DFT results

We ran HSE06 on r2SCAN geometries on an O atom (bonded to 2 Ga and 1 Zn; to 2 In, 1 Ga and 1 Zn without the defect; 1.83 Å from the defect) at an O vacancy holding one H (charge -1; as H on metal; the missing O was bonded to 1 In, 1 Ga and 2 Zn; nearest metals Zn at 1.6 Å, Zn at 1.9 Å, Ga at 2.2 Å, In at 2.6 Å and Ga at 3.0 Å) in melt-quenched amorphous InGaZnO4 (quench rate 3 K/ps) (remark: such values missed their lab check; a learned potential made the glass; metals trap two of the electrons, and in HSE06 such forms are almost never as stable as charge +1; the sign means little, as η is near 1) and found that its quadrupole coupling C_Q of ¹⁷O is 3.15 MHz.